First-principles data

## rhombohedral rubidium cadmium tin chloride (Rb$_2$CdSnCl$_6$) (No. 148), (10$\bar{1}$0) surface, 4.4 Å film
rVV10 results
electron affinity: 2.9 eV